First-principles data

compound  space group  method  result  lab value
Pb₄CmF₁₁  No. 160  r2SCAN meta-GGA  effective hole mass parallel to the ab plane 11 m_e  -
CsErGeTe₃  No. 11  r2SCAN+rVV10  mh* (∥ b) 0.44 m_e; [101] hole mass 1.3 m_e; m*h (14° off [10−1]) 17 m_e  -
Ta₂Ru₃Sn₂  No. 160  r2SCAN meta-GGA  effective hole mass parallel to the ab plane 0.92 m_e; effective hole mass along the crystallographic c axis 0.44 m_e  -
Rb₃UI₂Cl₆  No. 12  r2SCAN+U  mh* (∥ b) 2.4 m_e; effective hole mass along the crystallographic c axis 7.5 m_e  -
Pt₃TeS₈  No. 166  r2SCAN+rVV10  effective hole mass parallel to the ab plane 3.6 m_e; effective hole mass along the crystallographic c axis 2.3 m_e  -
BaCoNb₂O₈  No. 2  r2SCAN+U  m*h (8° off [1−10]) 6.6 m_e; m*h (11° off [110]) 15 m_e; effective mass of holes at 11° to the ab-plane normal 42 m_e  -
K₂NaPu₃O₁₂  No. 166  r2SCAN meta-GGA  effective hole mass parallel to the ab plane 4.6 m_e; effective hole mass along the crystallographic c axis 2.8 m_e  -
Rb₂BiCo₃F₁₂  No. 12  r2SCAN+U  mh* (∥ b) 4.0 m_e  -
Np(PO4)Cl  C2/m  r2SCAN meta-GGA  mh* (∥ b) 6.0 m_e; m*h (9° off [101]) 7.9 m_e; m*h (15° off [10−1]) 26 m_e  -
AgAsOF4  P21/c  r2SCAN meta-GGA  mh* (∥ b) 5.2 m_e; hole mass along the a-axis 10 m_e  -
RbAgPuS3  P21/m  r2SCAN+rVV10  mh* (∥ b) 0.55 m_e; m*h (4° off [101]) 8.7 m_e  -
RbNbO3  P4mm  r2SCAN meta-GGA  effective hole mass parallel to the ab plane 1.1 m_e  -
Cu₂CrSe₄  No. 111  r2SCAN+rVV10  effective hole mass parallel to the ab plane 0.47 m_e; effective hole mass along the crystallographic c axis 32 m_e  -
GdCrSO6  P-31c  r2SCAN+U  effective hole mass parallel to the ab plane 18 m_e; effective hole mass along the crystallographic c axis 15 m_e  -
CsNaLiP  R3m  r2SCAN+rVV10  effective hole mass parallel to the ab plane 0.87 m_e; effective hole mass along the crystallographic c axis 20 m_e  -
RbLaMnS₃  No. 63  r2SCAN+rVV10  hole mass along the a-axis 2.1 m_e; mh* (∥ b) 3.4 m_e; effective hole mass along the crystallographic c axis 4.1 m_e  -
C₁₁H₈N₃NiS₄  No. 2  r2SCAN+rVV10  effective mass of holes at 13° to the ab-plane normal 7.7 m_e; mh at 15° to [100] 26 m_e  -
KCaBeF₅  No. 15  r2SCAN meta-GGA  m*h (8° off [10−1]) 9.5 m_e; [101] hole mass 23 m_e  -
Zn₃As₂  No. 137  r2SCAN meta-GGA  effective hole mass parallel to the ab plane 0.39 m_e; effective hole mass along the crystallographic c axis 0.37 m_e  Zn3As2 (tetragonal): hole mass = 0.65 m_e
RuHCl₆  No. 12  r2SCAN+rVV10  m*h (3° off [101]) 1.9 m_e; mh* (∥ b) 2.1 m_e; m*h (2° off [10−1]) 13 m_e  -
GeO  Pmn21  r2SCAN+rVV10  effective hole mass along the crystallographic c axis 0.28 m_e; mh* (∥ b) 0.59 m_e; hole mass along the a-axis 0.94 m_e  -
NaLi₂AsS₄  No. 31  r2SCAN meta-GGA  mh* (∥ b) 0.85 m_e; hole mass along the a-axis 1.8 m_e; effective hole mass along the crystallographic c axis 3.3 m_e  -
ZnNiAl4O8  R3m  r2SCAN+U  effective hole mass parallel to the ab plane 6.5 m_e; effective hole mass along the crystallographic c axis 0.92 m_e  -
Ba₂MgFe₂B₂P₄O₁₈  No. 1  r2SCAN+U  mh at 3° to [100] 32 m_e  -